Computed values

PBEsol gives Si: the Si(001) surface with 2 F and 2 O added, structure 0649e8 an energy from the start of -1.74 eV.